At the the learned potential PET-MAD, at its own relaxed structure and not DFT's level, triclinic Ag₂ZrS₃ (silver zirconium sulfide) in P1̄, No. 2 shows a mean atomic volume of the MLFF-optimized structure of 21.02 Å³ per atom, an E_f (MLIP energies, MLIP-relaxed geometries) of -0.941 eV atom⁻¹ and a machine-learned force field energy above the hull of competing phases at MLFF-optimised geometries of 16 meV atom⁻¹.